DFT results

Compound & System & Theory & Remark & ¹⁷O quadrupolar coupling constant C_Q [MHz] \\
\hline
amorphous InGaZnO$_4$ cooled from the melt at 3 K/ps & O atom (bonded to 3 In; 2.83 Å from the defect) at an O vacancy (charge 0; the missing O was bonded to 2 In and 1 Ga; nearest metals Ga at 1.6 Å, In at 1.8 Å, In at 2.4 Å, Ga at 3.3 Å and Zn at 3.4 Å) & LAK on r²SCAN geometries & such values missed their lab check; a learned potential made the glass & 3.62 \\